Simulation summary

Crystal & Symmetry & System & Theory & Remark & Energy of substitution [eV] \\
\hline
ZnHfN2 & P3m1 & C substituting for N (6-fold site), 1 in 18 & r²SCAN & - & 3.18 \\
La$_{8}$As$_{4}$PSe$_{3}$ & R$\bar{3}$m & Y$_{La}$ (next to 3 As and 3 Se), substitution level 1/16 & PET-OMAD-S (machine-learned potential) & - & -0.05 \\
pyrochlore yttrium iridate & - & F$_{O}$ (next to 2 Ir), substitution level 1/28 & r²SCAN & - & -0.61 \\
LuAuSi & P-6m2 & Ga substituting for Si, 1 in 8 & HSE06 & - & -0.26 \\
Hg2Mo2O7 & P2/c & Pt substituting for Hg, 1 in 8 & HSE06 & - & 1.49 \\
Ba2IrO4 & I4/mmm & Br substituting for O (next to 1 Ir), 1 in 20 & HSE06 & - & 1.55 \\
TiPt$_{8}$ & I4/mmm & Lu$_{Pt}$ (next to 10 Pt and 2 Ti), substitution level 1/24 & PET-OMAD-S (machine-learned potential) & - & -1.87 \\
Zn$_{2}$AlNO$_{2}$ & Cmc2$_{1}$ & Ga$_{Zn}$, substitution level 1/12 & SevenNet-l3i5 (machine-learned potential) & - & 0.51 \\
FeAl$_{6}$Si$_{2}$ & P$\bar{6}$2m & Ge$_{Si}$, substitution level 1/6 & r²SCAN & - & -0.06 \\
Pd$_{9}$AgSn$_{2}$ & P4/mmm & Cu$_{Pd}$ (site 2 of 4), substitution level 1/18 & r²SCAN+rVV10 & - & 0.23 \\
B$_{5}$P$_{2}$As$_{2}$Sb & Imm2 & C$_{B}$ (next to 2 As and 2 Sb), substitution level 1/25 & LDA & doubtful: it includes the strain energy of another functional's geometry & 2.51 \\
211 MAX phase Ta$_{2}$AlC & - & Sb$_{Ta}$, substitution level 1/16 & HSE06 & - & 5.51 \\
In4AlSb5 & I-4 & Ti substituting for Al, 1 in 4 & PET-OMat-S (machine-learned potential) & - & 0.73 \\
Ti3TaN & Pm-3m & C substituting for N, 1 in 8 & r²SCAN+SOC & - & 2.33 \\
Sc2ZnAl3 & P63/mmc & Sn substituting for Zn, 1 in 6 & SG4 & doubtful: it includes the strain energy of another functional's geometry & 0.06 \\
CaNiAsN & P4/nmm & Sr$_{Ca}$, substitution level 1/8 & HSE06 & - & 0.24 \\
AlB$_{5}$N$_{6}$ & C2 & In$_{B}$ (site 2 of 3), substitution level 1/20 & r²SCAN+D4 & doubtful: it includes the strain energy of another functional's geometry & 5.99 \\
Zr$_{5}$Cu$_{2}$Al & C2/m & Si$_{Al}$, substitution level 1/4 & r²SCAN & - & -0.32 \\
AgCu$_{2}$PS$_{4}$ & Pmn2$_{1}$ & Cd$_{Ag}$, substitution level 1/4 & HSE06 & doubtful: it includes the strain energy of another functional's geometry & 0.93 \\
Hg$_{2}$Zn$_{4}$S$_{3}$Se$_{3}$ & P3m1 & Cd$_{Hg}$ (site 2 of 2), substitution level 1/8 & PBEsol & - & -0.88 \\
PdAu$_{3}$ & P6$_{3}$/mmc & Li$_{Pd}$, substitution level 1/6 & PBEsol & doubtful & -1.21 \\
Ti$_{2}$Mo$_{2}$SeTe$_{7}$ & P3m1 & P$_{Te}$ (site 2 of 7), substitution level 1/21 & r²SCAN+SOC & doubtful: it includes the strain energy of another functional's geometry & 0.52 \\
HfNb3WC5 & R3m & V substituting for Hf, 1 in 4 & PBEsol & doubtful: the cells may differ in a second way, such as a distortion that only some of them made, so their differences needn't come from the stated change & 1.59 \\
SrZrO3 & Pnma & Bi substituting for Zr, 1 in 8 & r²SCAN & - & 8.76 \\